Calculated properties

crystal	space group	system	method	minimum pitch between two waveguides at 532 nm [nm]
BaSrZnWO6	#216	-	MPB, on r2SCAN with the gap of HSE06	828
SrSnTeO6	#149	-	MPB, on r2SCAN with the gap of HSE06	1288
SrZnOTe	#186	gap: G0W0, wavelength: 532, height: 106	MPB, on r2SCAN with the gap of G0W0@r2SCAN	645
CuTaO3	#12	-	MPB, on r2SCAN with the gap of HSE06	700